fcc Cu Σ5 (310)[001] symmetric tilt GB with O on an interstitial site, O at one atom per 0.20 nm² of GB, loading along the GB normal at 0 K, no Poisson relaxation, 40-site bicrystal cell, narrowest dimension 3.6 Å, GB separation 12 Å, strain from clean bicrystal length L0, σ > 0 in tension by DFT (PBEsol) (remark: not fully relaxed) => normal stress σn (ε = 24%) 8.8 GPa
ZB gallium arsenide, vacancy-Be pair (V_As–Be_Ga), total magnetic moment 0 μB for q = +2 and 1 μB for q = +1 by HISS (remark: one charge is never the lowest (negative U); other motions may carry the capture; such barriers missed their lab check, and real ones can be far lower) => Eb (Marcus), electron capture, q = +2 0.20 eV
rock-salt PbSe in Fm-3m, interstitial O by r2SCAN+rVV10 => nearest-neighbour O–Se distance, charge state 0 1.83 angstrom
amorphous InGaZnO4 quenched at 3 K/ps, Ga atom (neighbours O at 1.85, 1.92 and 1.94 Å; nearest metal Ga at 2.99 Å; 3.69 Å from the defect) with the most spin in its sphere at an O vacancy holding one H (charge 0; as H on metal; the missing O was bonded to 1 In and 2 Ga; nearest metals Ga at 1.8 Å, Ga at 2.2 Å, In at 2.4 Å, In at 3.2 Å and In at 3.7 Å) by LAK on r2SCAN geometries (remark: a learned potential made the glass; it may ionize in a larger cell; this form is never the stable one in HSE06) => s-channel spin population in the atom's projector augmented-wave sphere 0.205 electrons, np↑ − np↓ within the atomic PAW sphere 0.105 electrons, atomic d spin population ρd within the PAW radius -0.002 electrons
the gas-phase reaction Ge(C5Me5)2 → Ge(C5Me5) + C5Me5 by PBE0-D3(BJ) (remark: not checked against measurements) => ΔS_rxn at 298 K and 1 bar 183 J/(mol K)
the reaction SiH3N(CH3)2* → SiH2N(CH3)2* + H* on Ru/Si-terminated CsCl-type RuSi(110) precovered with 12.3 F per nm², 0.97 nm² cell by harmonic transition-state theory on rev-vdW-DF2 (remark: this method missed its lab check on clean surfaces' barriers; the layer has a lower arrangement that the search missed; the surface itself rearranges; counts from the reactant's rearranged layer; may include a further rebuilding of the surface; any barrier to entering the layer is left out; may be too fast, as any rise to the separated fragments isn't counted) => log10 of the reactive uptake coefficient at 300 °C, excluding site blocking by the layer 0.0
aminated monoclinic HfO2(001), with 3.8 bridging NH2 and 3.8 bridging OH per nm², band of the wag of NH2 bonded to two Hf (mixed with the twist of NH2 bonded to two Hf; 2 modes per cell) at the reacting site before the step N-H* + MoO2Cl2 → N-MoO2Cl* + HCl, 1.1 nm² cell by DFT (PBEsol) (remark: not checked against measurements) => infrared intensity I⊥ (per cell, field perpendicular to the surface plane) 2.7 km/mol
N GB diffusion in bcc W (along the Σ3(111)[1-10] STGB) by r2SCAN meta-GGA (remark: this method missed its lab check) => segregation energy, E_seg, with respect to the most stable bulk site in W (negative for attraction) -3.27 eV
polar orthorhombic (Pca21) HfO2 with Al on 6.25% of the cation sites and H on 3.12% of the anion sites, all stresses relaxed to zero, one SQS model Hf30Al2O62H2, homogeneous (not domain-wall) switching with polar and spacer layers swapped by DFT (PBEsol) (remark: not checked against measurements; another path to the same state is lower) => polarization reversal barrier 92.5 meV per formula unit
acid hydrolysis of the Si–O bond in Si(OH)3-OGa(OH)2(H2O) (gallium silicate cluster model) with H3O⁺ in aqueous solution, microsolvated by 3 extra waters, 1 mol/L etchant, associative route by ωB97M-V/C-PCM//B3LYP-D4 (remark: this method missed its lab check; includes the metal's uptake of water; the metal may hold too few waters; forms with a further bridge, which can be much lower, were left out) => ΔG(separated reactants → adduct Int2) at 25 °C 16.1 kJ mol⁻¹, free energy at 25 °C of the third activated complex (cleavage of the Si-O bond) with the separated reactants taken as zero 29.7 kJ mol⁻¹, relative Gibbs energy of the post-reaction complex (25 °C, separated reactants as zero) 1.3 kJ mol⁻¹
cluster of 5 Re atoms on the bare MgO(100) surface, prior to any reaction with the substrate by rev-vdW-DF2 (remark: the same calculation in r2SCAN+rVV10 missed its lab check; the flat form isn't level) => energy change on going from the flat-lying to the heaped or upright form -0.87 eV
the transition state of the gas-phase protolysis Ti(CH3)Cl3 + N2H4 → Ti(NH2NH)Cl3 + CH4, singlet path by ωB97X-D3(BJ) => unsigned imaginary frequency νi 1477 1/cm, bond length d_Ti–H of the additional bond between the two reacting species 1.97 angstrom, Ti-H Mayer bond order (extra bond between the reactants) 0.16, Hirshfeld charge of the first reactant fragment -0.28 e
amorphous indium gallium zinc oxide with an atomic ratio of In:Ga:Zn = 3:1:1, In atom (bonded to 5 O; 3.70 Å from the defect) at interstitial H (charge -1; as H on metal; nearest metals Zn at 1.6 Å, In at 1.9 Å, In at 2.3 Å, Zn at 3.0 Å and Zn at 3.5 Å) by HSE06 on r2SCAN geometries (remark: such values missed their lab check, which had only other elements; a learned potential made the glass; usually not the lowest form at this charge) => ¹¹⁵In quadrupolar coupling constant C_Q 307 MHz
zircon-type hafnium silicate, La-F pair (La_Hf–F_O), charge -1, spin 1/2, about Cs symmetry, nucleus: O with 1 Si at 1.64 Å and 2 Hf at 2.12 to 2.17 Å, 2.88 Å from the atom with the most spin by r2SCAN on HSE06 geometries (remark: this charge is never the stable one) => oxygen-17 quadrupole coupling constant (QCC) -2.54 MHz, Voronoi spin population of the atom 0.067 electrons
H-terminated Ge(110) (one H per surface Ge atom), etch step (*Ge)(*GeH)GeF2 + HF(g) + HF(g) → (*Ge)GeF3 + *GeH2 + HF(g) (HF breaking the Ge-Ge chain bond, with a second HF as the proton's relay; once the site has reacted with 1 HF), computational cell spanning 1.36 nm² in the surface plane by HSE06-D3(BJ)//r2SCAN+rVV10 with a ωB97M-V cluster correction (remark: r2SCAN+rVV10 missed its lab check on barriers) => activation energy Ea with respect to the adsorbed reactant state 2.34 eV, TS energy relative to isolated reactants 1.59 eV, energy barrier for the back reaction from the adsorbed product complex 1.55 eV
the reaction CH3NHCH* → CH3NHC* + H* on Co/Si-terminated CoSi2(110) by r2SCAN+rVV10//rev-vdW-DF2 (remark: the same calculation in rev-vdW-DF2 missed its lab check) => activation energy (Ea) relative to the adsorbed reactant state 0.98 eV